compound; system; theory; remark; q_Si (IAO, ground state) [e]
atomistic model 4 of SiO2 on the (001) surface of silicon; "Si atom (bonded to 4 O at 1.53 to 1.69 Å; 1.5 Å from the defect's centre; 8.0 Å into the amorphous SiO2 from the other interface) at an O dangling bond (backed by one Si) (charge -1; 7.5 Å into the amorphous SiO2 from the interface) in a stack"; HSE06; one small model of the interface; 1.71